Calculated properties

## arsenic diffusion in the Rh lattice
RPBE results
remark: the same calculation in r2SCAN missed its lab check
energy of the substitutional As above the most stable state of As there: 0.00 eV
energy of the pair of substitutional As and a vacancy on Rh sites above the most stable state of As there: 1.34 eV